First-principles data

| Crystal | Space group | Case | Theory | Remark | Result | experimental value |
|---|---|---|---|---|---|---|
| Mg5SeS3Te | No. 8 | - | PET-OMAD-S (machine-learned potential) | - | bulk modulus 64 GPa | - |
| MgY4AuZn2 intermetallic | No. 166 | In on the Mg site, 1 in every 4 substituted | HSEsol | - | density of states within about 0.4 eV of the Fermi level 0.548 states/eV per atom | - |
| InSbSTe2 | No. 6 | two-dimensional structure, 2-layer slab | r2SCAN+D3(BJ)-ATM+SOC | doubtful | electron affinity 5.3 eV | - |
| tantalum niobium silicide TaNb4Si3 | No. 15 | In on the Si site (next to 8 Nb and 2 Si), 1 in every 12 substituted | HSE06 | - | density of states within about 0.4 eV of the Fermi level 0.425 states/eV per atom | - |
| barium strontium titanium oxide BaSr5Ti4O14 | No. 65 | - | rigid-ion Morse (force field) | - | volume 13 Å³/atom | - |
| titanium molybdenum silicide Ti2Mo3Si3 | No. 72 | - | PBEsol | - | lowest optical phonon at the zone centre (negative if imaginary) 128.9 cm⁻¹ | - |
| SrNiAl2 intermetallic | No. 160 | (11-20) surface plane, d_slab = 4.2 Å | r2SCAN+rVV10 | - | work function 3.7 eV | - |
| Fe6Co5Ni intermetallic | - | (10-10) slab, slab thickness ca. 10 Å, Miller indices {211} in the underlying cubic lattice, Pt substitution at the outermost Fe positions | PBEsol | - | mean distance to the nearest neighbour 2.363 Å; height between the outermost atoms 9.295 Å; distance from a replaced site to the nearest atom of the rest of the film 2.427 Å | - |
| InSiTe3 | - | two-dimensional structure | sX-LDA | - | ionization energy 5.7 eV | - |
| Ti5Ni3 | P4/mmm | Mn substituting for Ti (14-fold site), 1 in 20 | optB86b-vdW | doubtful: it includes the strain energy of another functional's geometry | substitution energy 0.5 eV | - |
| D4 AgSbTe2(110) slab | - | d_slab = 6.0 Å | HSE06 | doubtful: it includes the strain energy of another functional's geometry | surface energy 0.1 J/m2 | - |
| VS2N3Br2 | No. 2 | - | PBEsol+DMFT | - | largest lasting moment of a d shell in the paramagnet 0.068 μB; largest instantaneous moment of a d shell 1.608 μB | - |
| Sb2OS2 | No. 129 | - | r2SCAN+D3(BJ) | - | lattice constant a 3.830 Å; lattice constant c 13.40 Å; density 5.467 g/cm³; mean distance to the nearest neighbour 2.413 Å; mean distance from Sb to its 4 nearest neighbours 2.453 Å | Sb2OS2 (kermesite, P-1): density 4.68 g/cm³ |
| La4Cu2O | I4/mmm | S substituting for O, 1 in 5 | vdW-DF-C09 | - | density of states within about 0.4 eV of the Fermi level 0.856 states/eV per atom | - |
| lanthanum gold sulfide LaAuS2 | No. 58 | N on the S site, 1 in every 16 substituted | PET-MAD-S 1.6 (machine-learned potential) | - | substitution energy 2.4 eV | - |
| NaCd4As3 | R-3m | - | vdW-DF3-opt1 | - | density of states within about 0.4 eV of the Fermi level 0.091 states/eV per atom | - |
| zirconium iridium phosphide ZrIrP | No. 157 | Ru on the Ir site, 1 in every 9 substituted | r2SCAN+rVV10 | - | density of states within about 0.4 eV of the Fermi level 0.488 states/eV per atom | - |
| MoCuAl10 intermetallic | No. 2 | neutral Mo-on-Al antisite (next to 9 Al and 3 Mo), pure-element reservoirs, 36-atom supercell | SevenNet-0 (machine-learned potential) | - | formation energy -0.7 eV | - |
| yttrium copper selenide Y2CuSe | No. 63 | (100) surface plane, d_slab = 11.6 Å | PBEsol | - | density of states within about 0.2 eV of the Fermi level 0.779 states/eV per atom | - |
| P4N3Cl11 | No. 146 | O on the N site, 1 in every 6 substituted | r2SCAN | - | lattice constant a 10.69 Å; lattice constant c 15.09 Å; mean distance from the doped site to its 2 nearest neighbours 1.611 Å; change in volume per atom 1.681 % | - |
| gallium aluminum chloride GaAlCl4 | No. 14 | - | rVV10 | - | formation energy -1.5 eV/atom | - |
| Ti2WAl | Fm-3m | Zr substituting for Ti, 1 in 16 | PBEsol | - | substitution energy 0.5 eV | - |
| TiMoC | R3m | (11-20) surface, 6.0 Å film | r2SCAN+SOC | - | surface energy 3.2 J/m2 | - |
| ferroelectric orthorhombic ZrO2(110) slab | - | d_slab = 10.9 Å | HSE06 | - | electron affinity 1.4 eV | ZrO2 (phase not stated): electron affinity 2.4 eV |
| Ba6Ni5O15 | R32 | neutral Ba vacancy (8-fold site), 26-atom cell | evGW0@r2SCAN | - | calculated widest gap near the Fermi level 2.154 eV; calculated gap between filled and empty levels 2.154 eV | - |
| Ag2GeS2Se(100) slab | No. 36 | d_slab = 17.7 Å | HSE12s | - | electron affinity 4.3 eV | - |
| MgCdSSe | No. 8 | - | PBEsol | - | formation energy -1.0 eV/atom | - |
| MoReS4 | Pc | - | rev-vdW-DF2 | - | density of states within about 0.4 eV of the Fermi level 0.478 states/eV per atom | - |
| Sc5AlN6 | Pmmm | neutral O interstitial, 48-atom cell | HISS | - | calculated widest gap near the Fermi level 1.828 eV; calculated gap between filled and empty levels 1.828 eV | - |
| barium palladium boride Ba2Pd5B4 | No. 12 | C on the B site (9-fold site), 1 in every 12 substituted | HSE06 | - | density of states within about 0.4 eV of the Fermi level 0.192 states/eV per atom | - |
| rubidium lithium palladium fluoride RbLiPdF6 | No. 149 | (11-20) surface plane, d_slab = 10.5 Å | WC | - | electron affinity 7.3 eV | - |
| scandium indium gallium nitride ScInGaN3 | No. 8 | - | PBEsol | - | calculated widest gap near the Fermi level 1.377 eV; calculated gap between filled and empty levels 1.377 eV | - |